Ni$_{2}$In$_{3}$(10-10) surface (P-3m1), 11.3 Å film
functional: DFT (r2SCAN)
calculated energy band gap: 0.00 eV